{"compound": "MnS5F", "space_group": "P1", "system": "free-standing 2D crystal, 2 monolayers", "method": "DFT-LDA", "computed Eg [eV]": 0.00}
{"compound": "CaIn2TeS3", "space_group": "C2", "method": "DFT (PBEsol)", "computed Eg [eV]": 1.33}
{"compound": "GdAg2 intermetallic", "space_group": "I4/mmm", "system": "(001) surface, 13.9 Å thick", "method": "HSE06 hybrid DFT", "computed Eg [eV]": 0.00}
{"compound": "ordered Zr0.4Ti0.6N", "space_group": "Immm", "system": "(010) surface, 8.8 Å thick", "method": "HISS", "computed Eg [eV]": 0.00}
{"compound": "CaAg2GeS4", "space_group": "I222", "method": "HSEsol", "computed Eg [eV]": 1.22}
{"compound": "Hf6Re2WPt3 intermetallic", "space_group": "Cmmm", "method": "SCAN", "computed Eg [eV]": 0.00}
{"compound": "Fe2Pd3Ni intermetallic", "space_group": "C2/m", "system": "(100) surface, 11.8 Å thick", "method": "HSE06 hybrid DFT", "computed Eg [eV]": 0.00}
{"compound": "La3Pd4Ga4 intermetallic", "space_group": "Immm", "method": "optB88-vdW", "computed Eg [eV]": 0.00}